Computed values

r2SCAN+rVV10 run on SnPBr (No. 156) finished: m_h* (harmonic average over directions) = 0.610 mₑ